Calculated properties

Formula & Space group & Case & Theory & Remark & Electron affinity χ [eV] & experiment \\
\hline
CeH2P2O6 & P-3m1 & sheet, 3 layers & DFT-PBEsol & - & 5.02 & - \\
La2 Lu1 O6 Sc1 & P-6m2 & (11-20) slab, 7.5 Å thick & r²SCAN+D3(BJ)-ATM & - & 1.38 & - \\
Al1 Ga3 P1 Sb3 & P3m1 & (11-20) slab, 8.4 Å thick & DFT-PBEsol & - & 3.99 & - \\
Cd4 Mg1 O5 & I4/mmm & (110) slab, 6.9 Å thick & DFT (r2SCAN) & - & 4.22 & - \\
As1 Ir1 Te1 & Pca2_1 & (010) slab, 18.5 Å thick & hybrid DFT (HSE06) & - & 4.19 & - \\
Hf3 S10 Ti2 & - & atomically thin sheet & hybrid DFT (HSE06) & - & 5.35 & - \\
As1 S6 Sb3 & Pmc2_1 & atomically thin sheet, 1 ML & rev-vdW-DF2 & doubtful & 4.85 & - \\
lithium chloride & P6_3/mmc & (10-10) slab, 12.3 Å thick & HSE12s & - & 1.59 & - \\
SrPtTeO6 & P312 & (11-20) surface, 7.9 Å film & DFT (r2SCAN) & - & 5.25 & - \\
Ac1 O1 P1 Zn1 & P4/nmm & (100) slab, 18.3 Å thick & HISS & - & 2.29 & - \\
Ga1 I1 O6 Pb1 & P312 & (11-20) slab, 5.2 Å thick & r²SCAN+rVV10 & - & 4.22 & - \\
β1-potassium hexafluorouranate(IV) & - & (10-10) slab, 11.3 Å thick & DFT (r2SCAN) & - & 2.87 & - \\
Br1 Rh1 Te1 & P3m1 & atomically thin sheet, 3-layer & MGGAC & doubtful & 4.21 & - \\
lanthanum fluoride sulfide & P-6m2 & (11-20) slab, 16.4 Å thick & HSE12s & - & 3.01 & - \\
I1 Sc1 Te1 & P3m1 & atomically thin sheet, 4-layer & vdW-DF3-opt2 & doubtful & 3.93 & - \\
delafossite ScCuO2 & R-3m & (11-20) slab, 8.0 Å thick & r²SCAN+D3(BJ)-ATM & - & 1.66 & - \\
MgCdHgTe3 & Cm & (010) surface, 9.2 Å film & HSEsol & - & 3.75 & - \\
S3 Sb1 Sc1 & P2_1/m & atomically thin sheet, 1 ML & EV93 & - & 4.28 & - \\
Hg1 Se2 Te1 Zn2 & P3m1 & (11-20) slab, 8.4 Å thick & hybrid DFT (HSE06) & - & 3.96 & - \\
Bi3 In1 Te6 & Cmc2_1 & (110) slab, 9.6 Å thick & HISS & - & 4.43 & - \\
Br1 H1 S1 Tl2 & P2_1/m & (100) slab, 12.0 Å thick & N12 & - & 2.60 & - \\
Sb2 Se1 Te2 & P2_1/m & atomically thin sheet, 3-layer & DFT (LDA) & - & 4.76 & - \\
Ge2 Sn1 & C2/m & (100) slab, d_slab = 12.6 Å, hydrogen termination & PBEsol+D3(BJ) & - & 3.90 & - \\
AlSb & P42/mnm & (100) surface, 7.5 Å film & PBEsol+D3(BJ) & - & 4.40 & AlSb (zincblende, F-43m): electron affinity 3.65 eV \\
N3 Nb1 Sr2 & C2/c & (001) slab, 12.5 Å thick & r²SCAN+SOC & - & 1.84 & - \\
Au1 Cs3 Ge4 & Pmmn & (100) slab, 10.7 Å thick & vdW-DF3-opt1 & - & 2.52 & - \\
Pb6 S2 Se1 Te3 & C2/m & (010) slab, 6.6 Å thick & HISS & - & 4.36 & - \\
neodymium(III) bromide & Cmcm & atomically thin sheet, 2-layer & rVV10+SOC & - & 6.19 & - \\
In3Ga3S2Te4 & Cm & sheet, 3 layers & rVV10 & - & 4.58 & - \\
Tl2PdClBr3 & Amm2 & (010) surface, 10.1 Å film & hybrid DFT (HSE06) & - & 3.58 & - \\
Mo2 Se6 W1 & Cm & atomically thin sheet, 2-layer & rev-vdW-DF2 & doubtful & 4.06 & - \\
Ga2SeS & R3m & sheet, 2 layers & DFT (LDA) & doubtful & 4.48 & - \\